Computed values

formula  space group  system  functional  computed bandgap [eV]
MgZn3Se3Te  P3m1  -0.5% biaxial strain in the (11-20) plane  MS1  0.90